Computed values

Si₃₂C₃₁ (No. 111); HSE06; calculated VBM–CBM gap: 0.69 eV
BaNi₈Al₁₀ (No. 123); r2SCAN; cell volume per atom: 14.9 A^3/atom